formula  space group  system  functional  remark  result
amorphous Ta3N5  -  reaction Ta-N + H2O → Ta-OH + H-N of one molecule with one Ta-N bond, at one 2.09 Å bond picked as typical, with the attacked Ta bonded to 5 N, and the leaving N to 4 Ta at angles of 97°, 99° and 148° to the bond  PBE0-D3(BJ) on r2SCAN+rVV10 geometries  a learned potential made the glass  calculated Γ-point band gap of the cell before the molecule is introduced 3.05 eV; calculated Γ–Γ gap of the periodic cell at the reactant-complex geometry 3.02 eV
pristine rutile TiO$_2$(110) after substitution of 2 Br for each of 2.6 O/nm²  -  reaction O(surface) + Br2(g) → 2 Br(surface) + 1/2 O2(g), lateral cell area of 1.15 nm²  RPBE//r2SCAN+rVV10  not checked against measurements; a rebuilt layer, which a real surface needn't reach; sensitive to the slab's thickness  mean reaction energy between zero coverage and this coverage 1.29 eV
untwisted (0°) bilayer of SnS$_2$ atop ZrS$_2$ with the bottom-to-top stacking sequence AbC BcA  -  site order bottom to top, uppercase = anion, coherently strained layers  rev-vdW-DF2  not checked against measurements  VBM relative to the vacuum level above -6.676 eV; vacuum-aligned CBM (top-side vacuum reference) -5.638 eV
bare (110)-oriented tungsten surface  -  Hf atom (in C8H23HfN4; bonded to 4 N) of reacted Hf(NMe2)4 (split into C8H23HfN4 (on W) and H (on W)), 0.88 nm⁻² coverage  r2SCAN ΔSCF on r2SCAN+rVV10 geometries  its lab check passed, but had no case like this; its calibration, in a metal, may not carry over; other products may be lower; less sure for a transition metal in a compound  binding energy E$_b$ of the hafnium 4f7/2 level with respect to the Fermi energy after calibration to one experimental line 15.16 eV
gas-phase reaction TeH(NEt2) → Te + HNEt2  -  -  ωB97M(2)//PBE0-D3(BJ)  not checked against measurements; spin-orbit coupling is treated only roughly  enthalpy of reaction at 298 K 54.8 kJ mol⁻¹
gas-phase reaction Mo(NtBu)2(NMe2)2 + H2 → Mo(NtBu)2H(NMe2) + HNMe2  -  -  PBE0-D3(BJ)  -  absolute value of the TS imaginary frequency 1164 cm^-1; d(H-H) of the breaking bond in the transition state 0.988 Å; R$_{TS}$(Mo-N) for bond breaking 2.152 Å; d(N-H) of the forming bond in the transition state 1.345 Å; d(Mo-H) of the forming bond in the transition state 2.135 Å
HF$_2$⁻-mediated Si–O bond scission in the SiO$_2$ model cluster Si(OSiH$_3$)(OH)$_2$-OSiH$_3$ in water  -  3 additional explicit water molecules, 1 M etchant, associative mechanism  DLPNO-CCSD(T)/CBS//B3LYP-D4 plus ωB97M-V/SMD solvation  this method missed its lab check  reactant-complex free energy at 25 °C, referenced to the free reactants 17.5 kJ mol⁻¹; activation free energy ΔG‡ from the isolated reactants to TS1 at 25 °C (H transfer with formation of the Si-F bond) 58.6 kJ mol⁻¹; relative Gibbs energy of intermediate 1 (adduct, 25 °C, separated reactants = 0) 35.5 kJ mol⁻¹; Gibbs energy ΔG of the 2nd intermediate (addition complex) relative to the infinitely separated reactants at 25 °C 42.3 kJ mol⁻¹; ΔG(TS3, Si–O cleavage) vs. separated reactants at 25 °C 45.5 kJ mol⁻¹; free energy of the product complex with respect to the isolated reactants at 25 °C 21.5 kJ mol⁻¹
amorphous In-Ga-Zn oxide (In:Ga:Zn = 3:1:2)  -  Zn atom (bonded to 5 O at 1.99 to 2.17 Å), defect-free, quenched sample 2  HSE06 on r2SCAN geometries  such values missed their lab check; a learned potential made the glass  electric quadrupole interaction constant C_Q(⁶⁷Zn) 6.8 MHz
RuO4 adsorbed on a free monolayer of WSe2  -  coverage 0.66 per nm², intact  r2SCAN+rVV10  not checked against measurements; the gap nearly closes, so it's sensitive to the cell and method  adsorption energy E$_{ads}$ (negative = exothermic) -0.46 eV
Aurivillius-phase SrBi2Ta2O9  Cmc21  Nb on Bi's site, in the growth that favours it most, with chemical potentials relative to the elements of -4.82 eV for Nb and 0 eV for Bi  r2SCAN with HSE06 band edges  not checked against measurements  defect formation energy at the valence band maximum (q = +2) -3.55 eV; E$_{form}$ (E$_F$ at midgap) 0.21 eV
wurtzite AlN alloyed with Zn and Ge at 25% and 25% of the cation sites, respectively  -  unstressed, disorder represented by a single Al$_{24}$Zn$_{12}$Ge$_{12}$N$_{48}$ quasirandom cell  r2SCAN meta-GGA  -  static dielectric constant in the c-plane, strain-clamped 9.29; static dielectric tensor component ε$_{33}$ at fixed strain 10.26
amorphous SiO$_2$ bearing 4.1 OH groups per square nanometer  -  F atom (in a molecule with no bond to the surface; bonded to Cl) of intact adsorbed ClF3, 0.69 nm⁻² coverage  r2SCAN ΔSCF on r2SCAN+rVV10 geometries  not checked against measurements; one small patch, and a learned potential made the glass; the surface is metastable, as it has a lower form  initial-state part of the F 1s shift (relative to F bonded to Cl in gaseous ClF3, 1.61 Å from its heavy neighbour) -0.14 eV
F-decorated O vacancy near the interface of amorphous Al$_2$O$_3$ on amorphous In$_3$GaZn$_2$O$_8$  -  0.6 Å into the a-In$_3$GaZn$_2$O$_8$ from interface 2  r2SCAN meta-GGA  one site in one model; a lower structure may be missing; not checked against measurements  binding energy of F relative to interstitial F at 5.9 Å into the amorphous In$_3$GaZn$_2$O$_8$, positive for bound, E$_F$ at the a-In$_3$GaZn$_2$O$_8$ VBM 2.45 eV; E$_B$, positive when bound, relative to interstitial F 5.9 Å deep in amorphous In$_3$GaZn$_2$O$_8$, E$_F$ at the centre of the amorphous In$_3$GaZn$_2$O$_8$ gap 2.45 eV; F binding energy relative to interstitial F 5.9 Å into a-In$_3$GaZn$_2$O$_8$, positive if bound, E$_F$ at the CBM of a-In$_3$GaZn$_2$O$_8$ 2.45 eV
C$_3$H$_6$NO$_2$⁻(aq)  -  singlet; ligand, in any protonation state: L-alaninate  B3LYP-D4/C-PCM with 12 explicit outer waters  -  average number of H-bonds donated to outer-shell waters 0.0; mean H-bond count with outer waters (solute as acceptor) 6
SiCl$_3$* → SiCl$_2$* + Cl* on Ru(0001)  -  -  r2SCAN+rVV10//rev-vdW-DF2  the same calculation in rev-vdW-DF2 missed its lab check  reaction barrier measured from the adsorbed reactant 0.17 eV
zinc-blende GeSi  -  interstitial Cu, ordered cell, defect charge +1, defect density 1e20 cm⁻³, relaxation time approximation at 300 K, scattering by free carriers not included  HSE06 (partly with r2SCAN force constants) + T-matrix and Boltzmann transport  the same calculation in r2SCAN missed its lab check on dopants that give free carriers; the real, disordered material conducts heat much less well  phonon frequency at 50% cumulative lattice thermal conductivity 1.4 THz; phonon mean-free-path threshold below which 50% of heat conduction occurs 380 nm
gaseous Ir(NH2)  -  name: amidoiridium  PBE0-D3(BJ)//ωB97X-D3(BJ)  not checked against measurements  adiabatic ionisation energy 7.97 eV; vertical electron affinity EA_v 0.79 eV; EA_ad 0.92 eV; anion vertical detachment energy 1.09 eV
polar o-ZrO$_2$ with 6.25% of the cations replaced by Ge  -  0 GPa, one Zr$_{30}$Ge$_2$O$_{64}$ quasirandom supercell, spatially uniform +P to −P switching, cross-plane oxygen motion through Pbcm  GGA-PBEsol  not checked against measurements  polarization switching barrier 143.2 meV per formula unit; energy of the switched state relative to the initial state, with the dopant sites unchanged 0.2 meV per formula unit; half the switched polarization along c 75.8 μC/cm²
MeSH adsorbed on bare Mo(110)  -  intact molecule, surface coverage 0.89 nm^-2  RPBE  at best metastable, as a reacted form is lower in r2SCAN+rVV10  shortest bond from adsorbate S to surface Mo 2.47 Å
first transition state in the aqueous cleavage of the Ge-F bond of [GeF5-F]²⁻ by acid hydrolysis with H3O⁺  -  3 further explicit waters, etchant at 1 mol/L, dissociative path; at this point: Ge-F breaks and H transfer  ωB97M-V/SMD//B3LYP-D4  -  charge of the central Ge in Knizia's intrinsic atomic orbital scheme 1.96 e; partial charge on the leaving fluorine from intrinsic atomic orbital analysis -0.58 e
charge-compensated La/Sc co-doped polar orthorhombic Hf$_{0.5}$Zr$_{0.5}$O$_2$ (Pca2_1) with La on 3.12% and Sc on 3.12% of cation sites and vacancies on 1.56% of O sites  -  no applied stress, random alloy modelled by one Hf$_{15}$Zr$_{15}$LaScO$_{63}$ SQS, single-domain, axis convention: 1 the longest axis, 3 parallel to P on the fluorite-referenced branch  DFT-LDA  not checked against measurements  piezoelectric strain constant d$_{33}$ -3.2 pm/V; piezoelectric strain constant d$_{31}$ -0.4 pm/V; piezoelectric strain constant d$_{32}$ -3.1 pm/V; piezoelectric strain constant d$_{15}$ -1.6 pm/V; piezoelectric strain constant d$_{24}$ 7.8 pm/V; effective piezoelectric coefficient d33,f of a clamped film along c -4.39 pm/V
free-standing (001) slab of monoclinic (P21/c) Hf$_{0.5}$Zr$_{0.5}$O$_2$ with 4 cation layers  -  cations ordered in alternating Hf and Zr planes, 2 H$_2$O per surface, in-plane cell area 27 Å²  r2SCAN+rVV10  not checked against measurements; sensitive to the arrangement of H  effective coordination number (ECoN) of cation layer 1 from the higher-vacuum-level surface 6.6; effective coordination number (ECoN) of cation layer 2 from the higher-vacuum-level surface 6.7; effective coordination number (ECoN) of cation layer 3 from the higher-vacuum-level surface 6.7; effective coordination number (ECoN) of cation layer 4 from the higher-vacuum-level surface 6.6
gas-phase dissociative electron attachment e⁻ + SeCl(OEt) → Se(OEt)⁻ + Cl  -  -  r2SCAN-D4//ωB97X-D3(BJ)  not checked against measurements  E$_{th}$ (thermochemical, 0 K) 0.94 eV
gas-phase dissociation Zr(OMe)4(OH2)⁺ → Zr(OMe)4 + H2O⁺  -  -  ωB97M-V//ωB97X-D3(BJ)  not checked against measurements  energy of dissociation at 0 K 4.58 eV